Computed values

Compound	Symmetry	Case	Method	Remark	Result
B grain-boundary diffusion in fcc Cu along the Σ5 (310)[001] symmetric tilt boundary	-	-	r²SCAN	this method missed its lab check	total activation energy for diffusion along [001] 1.07 eV; total activation energy for diffusion along [1-30] 1.55 eV; activation energy difference relative to bulk diffusion, along the easiest direction 0.11 eV; activation energy in the easiest direction minus the bulk value, plus the segregation energy -1.54 eV
diamond (carbon)	-	C–Al defect pair (C_{i}–Al_{C}), ground-state structure at each charge state q	DD-r²SCAN	-	P_min (q = 0), lowest principal value of the elastic dipole tensor Pij (P > 0 for expansion) 25.5 eV; P2 (q = 0), elastic dipole tensor eigenvalue with P1 ≤ P2 ≤ P3 (positive for expansion) 56.1 eV; P1 in the 0 charge state (elastic dipole principal values ordered P1 ≥ P2 ≥ P3, positive for dilatation of the crystal) 85.7 eV
initially bare monoclinic HfO2(-111), then modified (added HBr: 10.7 per nm²)	-	recoil ejection of H3O from the surface, kick along the outward normal to the group H3O as a whole, which has no covalent bonds to the surface and whose O lies 1.57 Å below the highest atom, 1.31 nm² cell at 0 K, one trajectory after a recoil of 6.125 eV	r²SCAN molecular dynamics	-	H3O restoring force (t = 6.71 fs) 0.95 eV/Å; H3O restoring force (t = 13.71 fs) 0.95 eV/Å; H3O restoring force (t = 20.67 fs) 0.43 eV/Å; H3O restoring force (t = 27.59 fs) 0.60 eV/Å; H3O restoring force (t = 34.38 fs) 0.83 eV/Å; H3O restoring force (t = 42.41 fs) 0.78 eV/Å
F diffusion along the (10-12)[1-210] symmetric tilt grain boundary in hcp Ru	-	-	r²SCAN	this method missed its lab check	migration barrier of the F_Ru–V_Ru complex in the [1-210] direction 2.21 eV; migration barrier of the F_Ru–V_Ru complex in the [10-1-1] direction 2.86 eV; F_i migration barrier, [1-210] direction 0.61 eV; F_i migration barrier, [10-1-1] direction 2.65 eV
cubic BAs	F-43m	interstitial Ti, charge +1, 3 unpaired electrons, no free-carrier scattering, 1e20 defects/cm³	PBEsol (partly with r²SCAN force constants) + T-matrix and Boltzmann transport	the same calculation in r2SCAN missed its lab check on dopants that give free carriers; leaves out scattering by the defect's spin or reorientation	lattice thermal conductivity (T = 300 K, boundary mean free path Λb = 20 nm) 15.2 W/(m K); lattice thermal conductivity (T = 300 K, boundary mean free path Λb = 100 nm) 34.4 W/(m K); lattice thermal conductivity (T = 300 K, boundary mean free path Λb = 1000 nm) 67.3 W/(m K)
corundum (aluminium oxide)	-	O–Hf defect pair (O_{i}–Hf_{Al}), charge +2, spin 1/2, about C1 symmetry, nucleus: O with 4 Al at 1.88 to 2.08 Å and 1 O at 2.16 Å, 2.16 Å from the atom with the most spin	PBEsol on HSE06 geometries	-	¹⁷O A_iso -26.1 MHz; A_dip(¹⁷O) (A∥ = A_iso + 2A_dip) -38.2 MHz; ¹⁷O quadrupole coupling constant -1.49 MHz; net spin within the atom's Voronoi cell 0.234 electrons
RuCl(CO)⁺ channel of electron-impact ionization of gaseous Ru(allyl)Cl(CO), with loss of a neutral allyl radical and 2 e⁻ outgoing	-	-	CCSD(T)//ωB97X-D3(BJ)	not checked against measurements; some of this molecule's thresholds have a large triples correction	thermochemical reaction threshold ΔE(0 K) 12.12 eV
monoclinic ZrO2	P21/c	Ga on Zr's site next to Ga on Zr's site, charge -1, spin 1/2, about C1 symmetry, nucleus: Ga with 4 O at 1.91 to 1.94 Å, part of the defect, 2.61 Å from the atom with the most spin	HSE06	this charge is never the stable one	⁶⁹Ga quadrupole coupling constant 32.9 MHz; asymmetry parameter η 0.34; net spin within the atom's Voronoi cell -0.005 electrons; s-projected spin magnetization within the atom's PAW sphere -0.003 electrons; p contribution to the site's PAW-sphere spin magnetisation -0.005 electrons
Ni3Si (trinickel silicide)	Pm-3m	Ni-site Cr (Cr_{Ni})	r²SCAN	-	net Bader charge of chromium 0.78 e; local magnetic moment on Cr 2.60 μB; defect relaxation volume 4.0 Å^3; closest Cr-Ni contact 2.46 Å; closest Cr-Si contact 2.53 Å
P_Si near the interface of SiO2 with the polar (0001) and (000-1) faces of 4H-SiC	-	interface 2: SiO2 on C-face 4H-SiC(000-1), depth in SiC: 1.4 Å, nearest neighbors of site: 4 C	TASK	one site in one model; one charge is only metastable; the same calculation in HSE06 missed its lab check	defect level (+1/-1) above EV of 4H-SiC 3.86 eV
unsupported 6-cation-layer Hf0.5Zr0.5O2 (-111) slab cleaved from the monoclinic P21/c phase	-	Hf and Zr in alternate planes, bare, doped with 1 N for O and 1 F for O per 44 Å² cell, dopants in the outermost cation layer	LDA on r²SCAN+rVV10 geometries	the same calculation in r2SCAN+rVV10 missed its lab check	energy of segregation from the center of the slab (negative if exothermic) -0.652 eV per N
Ag in place of one Mo atom in the top plane of the Mo(111) surface	-	-	rev-vdW-DF2	-	h_Ag above the clean-surface top atomic plane 0.37 Å; Ag displacement from the ideal lattice site 0.37 Å; Ag–Mo NN distance 2.76 Å; Bader charge of the silver atom -0.35 e; maximum host-atom displacement 0.08 Å
interstitial H near the interface of HfO2 on GaAs(110)	-	0.2 Å into the GaAs from interface 2, the lower (110) face of GaAs against HfO2, bonded to 1 O at charge +1, bonded to 2 Hf at charge -1, Fermi level at the VBM of GaAs, against H2 molecules	HSE06	one site in one model; not checked against measurements	defect formation energy E_f for q = +1 0.02 eV; defect formation energy E_f for q = 0 1.52 eV
BH/Ir(100) adsorption system	-	-	RPBE//rev-vdW-DF2	the same calculation in rev-vdW-DF2 missed its lab check	ΔEf [BH3(g)/H2(g) reference] -2.34 eV
the reactant complex of the gas-phase protolysis SiH2FN(CH3)2 + HF → SiHF2N(CH3)2 + H2	-	singlet	ωB97X-D3(BJ)	-	Si–H distance (bond broken in the reaction) 1.48 Å; Mayer bond order for the silicon–hydrogen bond that undergoes cleavage in the reaction 0.95; H–F distance (bond broken in the reaction) 0.96 Å; Mayer bond order for the hydrogen–fluorine bond that undergoes cleavage in the reaction 0.89; separation of the silicon and fluorine atoms between which the reaction forms a bond 3.46 Å; MBO(Si–F) for the bond formed during the reaction 0.03
alpha-quartz silicon dioxide	P3_221	Cu–Sn defect pair (Cu_{i}–Sn_{Si}), charge +2, spin 1/2, about C1 symmetry, nucleus: O with 2 Si at 1.65 to 1.67 Å and 1 Cu at 2.22 Å, 2.22 Å from the atom with the most spin	DD-PBE0 on HSE06 geometries	the sign means little, as η is near 1	¹⁷O quadrupole coupling constant -4.76 MHz